| compound | symmetry | system | functional | result |
|---|---|---|---|---|
| Sc$_{5}$AsSe$_{4}$ | Immm | As$_{\mathrm{Se}}^{0}$ (site 1 of 2), 30-atom supercell | DFT (PBEsol) | density of states within about 0.4 eV of the Fermi level 0.509 states/eV per atom |
| LaCuCoP2 | I-4m2 | Lu substituting for La, 1 in 5 | optB88-vdW | density of states within about 0.4 eV of the Fermi level 0.515 states/eV per atom |
| strontium gold antimonide Sr$_{2}$AuSb | P4/mmm | Au$_{\mathrm{i}}^{0}$, 32-atom supercell | SOGGA | density of states within about 0.4 eV of the Fermi level 0.332 states/eV per atom |
| hafnium ruthenium iron carbide HfRu$_{2}$FeC | P4/mmm | V$_{\mathrm{Ru}}^{0}$, 30-atom supercell | vdW-DF-cx | density of states within about 0.4 eV of the Fermi level 0.625 states/eV per atom; net spin moment of the cell 0.001 μB; largest spin moment on one atom 0.001 μB |
| ZrNbSe$_{2}$Te$_{2}$ | C2/m | - | BEEF-vdW | density of states within about 0.4 eV of the Fermi level 0.436 states/eV per atom |
| strontium lanthanum rhodium nitride SrLaRh$_{2}$N$_{2}$ | P-4m2 | V$_{\mathrm{N}}^{0}$, 24-atom supercell | DFT (r2SCAN) | density of states within about 0.4 eV of the Fermi level 0.568 states/eV per atom |
| Ti2W2N3 | I4/mmm | neutral W vacancy, 35-atom cell | hybrid DFT (HSE06) | density of states within about 0.4 eV of the Fermi level 0.310 states/eV per atom |
| Cd-Au-In-Sn compound Cd$_{4}$Au$_{4}$InSn$_{3}$ | P-43m | - | DFT (PBEsol) | density of states within about 0.4 eV of the Fermi level 0.339 states/eV per atom |